First-principles data

At the r²SCAN level, Mg4Ni2In3 (C2/m) shows a modulus of rigidity of 32.4 GPa, a Young's modulus of 83.3 GPa, a Poisson's ratio of 0.29, a crystal density of 5.41 g cm⁻³, an inverse volume compressibility of 62.6 GPa and an A_U of 1.0. At the HSE06 level, monoclinic NbBaF₆ (C2/m, No. 12) shows a calculated E_g of 2.27 eV. According to r²SCAN, Sc2Pd2Zn3 (C2/m) has a scandium 3d occupation number per atom of 1.9, a Sc 3d-band center vs. E_F (occupied states) of -2.05 eV, a palladium 4d occupation number per atom of 9.4, a Pd 4d-band center vs. E_F (occupied states) of -3.67 eV, a zinc 3d occupation number per atom of 10 and a Zn 3d-band center vs. E_F (occupied states) of -7.42 eV. According to r2SCAN+rVV10, rhombohedral ordered PbSe₀.₅S₀.₅ (R3̄m, No. 166) has a lead 6s occupation number per atom of 1.9, an occupied Pb 6s band center relative to the valence band maximum of -7.53 eV, a lead 6p occupation number per atom of 1.6, a selenium 4p occupation number per atom of 4.6, an occupied Se 4p band center relative to the valence band maximum of -2.51 eV and a sulfur 3p occupation number per atom of 4.7. At the r2SCAN+U level, monoclinic AgVS₂O₈ (C2/m, No. 12) shows a d_NN(S–O) of 1.44 angstrom, a d_NN(V–O) of 2.01 angstrom and a d_NN(Ag–O) of 2.38 angstrom. According to r²SCAN, tetragonal Zn₄Ag₈Sc (I4/mmm, No. 139) has a colour parameter L* of 88, a redness (a*) of -2, a b* value of 7 and a C* of 7. At the r²SCAN level, Ti4Mn3Al (P4/mmm) shows an absorptive part ε_2 of the interband dielectric function averaged from 800 to 2500 nm of 32. At the r²SCAN level, monoclinic BiAu₆Pd₂ (C2/m, No. 12) shows a principal EFG component V_zz at the Pd site of -3.81 ×10²¹ V/m², an EFG asymmetry (Pd) of 0.20, a modulus of the palladium nuclear quadrupole coupling e²Qq/h of 60.8 MHz, a highest nuclear quadrupole resonance frequency of palladium of 18.1 MHz, a principal EFG component V_zz at the Bi site of 35.3 ×10²¹ V/m² and an EFG asymmetry (Bi) of 0.31. At the r²SCAN level, tetragonal Pd₅Zr₄Ca (P4/mmm, No. 123) shows an unscreened plasma frequency of 4.04 eV, a Fermi velocity v_F (rms) of 3.96 ×10⁵ m/s, a figure of merit ρ_0λ of 13.0 ×10⁻¹⁶ Ω m², a min. plasma freq. of 1.97 eV, a maximum Drude plasma frequency of 4.75 eV and a resistivity–mean free path product along the best axis of 9.46 ×10⁻¹⁶ Ω m². At the r²SCAN level, tetragonal In₂Mg₂Ca₂N (I4₁/amd, No. 141) shows an elastic tensor component C11 of 120 GPa, an elastic tensor component C12 of 9.6 GPa, an elastic tensor component C13 of 38.7 GPa, an elastic tensor component C33 of 89.1 GPa, an elastic tensor component C44 of 53.8 GPa and an elastic tensor component C66 of 30.2 GPa. According to HSE06, triclinic ordered Ge₀.₀₆₂₅Si₀.₉₃₇₅ (P1̄, No. 2) has a calculated E_g of 1.12 eV. According to r²SCAN, trigonal Pt₂MgBa₃O₉ (P3̄m1, No. 164) has a T_C of 234 K, a molecular-field ordering temperature of 327 K, a Weiss temperature θ_W of 327 K and a magnon energy bandwidth of 347 meV. According to r²SCAN, CaRh2B2N (I4/mmm) (remark: metallic, and in good metals electrons carry most of the heat) has a bulk-to-shear modulus ratio of 2.74, a longitudinal sound velocity of 6.72 km/s, a transverse speed of sound of 3.33 km/s, a mean sound velocity v_m of 3.74 km/s, a Debye temperature T_D of 486 K and a lower limit of lattice thermal conductivity of 1.4 W/m·K. At the r2SCAN+rVV10 level, trigonal Fr₃Br₂Cl (P3̄m1, No. 164) shows a modulus of the chlorine nuclear quadrupole coupling e²Qq/h of 0.464 MHz and a highest nuclear quadrupole resonance frequency of chlorine of 0.232 MHz. According to r2SCAN+rVV10, NbV2MoTe8 (Pmm2) has a niobium 4d occupation number per atom of 4.3, a Nb 4d-band center vs. E_F (occupied states) of -2.19 eV, a vanadium 3d occupation number per atom of 3.9, a V 3d-band center vs. E_F (occupied states) of -1.80 eV, a molybdenum 4d occupation number per atom of 5.4 and a Mo 4d-band center vs. E_F (occupied states) of -2.17 eV. According to r²SCAN, orthorhombic Mn₂Ti₃Si₃ (Cmcm, No. 63) has a mean atoms-in-molecules (AIM) basin volume for Ti of 11.1 Å3, a mean atoms-in-molecules (AIM) basin volume for Mn of 13.2 Å3 and a mean atoms-in-molecules (AIM) basin volume for Si of 18.5 Å3. At the r²SCAN level, tetragonal Pt₄Rh₄Cr (I4/mmm, No. 139) shows a N(E_F) including spin-orbit coupling of 1.06 per eV per atom and a cohesive energy including spin-orbit coupling of 5.16 eV per atom. According to r²SCAN, La2RhPt (P21/m) has a lanthanum 5d occupation number per atom of 2.1, a La 5d-band center vs. E_F (occupied states) of -2.52 eV, a lanthanum 4f occupation number per atom of 0.2, a La 4f-band center vs. E_F (occupied states) of -2.16 eV, a rhodium 4d occupation number per atom of 8.4 and a Rh 4d-band center vs. E_F (occupied states) of -2.16 eV. According to r²SCAN, hexagonal AgPd₃Ca₂ (P6₃/mmc, No. 194) has a NN Pd–Pd separation of 2.71 angstrom, a d_NN(Pd–Ag) of 2.74 angstrom and a d_NN(Ca–Pd) of 3.20 angstrom. At the r²SCAN level, rhombohedral Ga₂ZnAg₄Ca (R3̄m, No. 166) shows a colour parameter L* of 86, a redness (a*) of 3, a b* value of 7 and a C* of 7. According to r²SCAN, tetragonal RuMgGe (P4/nmm, No. 129) has a volume-normalized absorption cross section of a small nanosphere in water (400–700 nm) of 17 μm²/μm³ and a volume-normalized absorption cross section of a small nanosphere in water (700–1350 nm) of 3.5 μm²/μm³. At the r²SCAN level, orthorhombic Y₄SrBaO₈ (Pmc2₁, No. 26) shows a cell volume per atom of 15.1 Å³/atom. According to r2SCAN shifted to the HSE06 gap, trigonal MnZnSe₂ (P3m1, No. 156) has a zero-frequency electronic refractive index of 2.43, a high-frequency dielectric constant of 5.89, a refractive index n (λ = 589 nm) of 2.60, an optical anisotropy Δn in the long-wavelength limit of 0.020, a Δn at 589 nm of 0.030 and a direct optical absorption onset E_onset at 1 μm⁻¹ of 2.70 eV. At the r²SCAN level, SrMgZn17 (R3m) shows a colour parameter L* of 90, a redness (a*) of -1, a b* value of -1 and a C* of 1.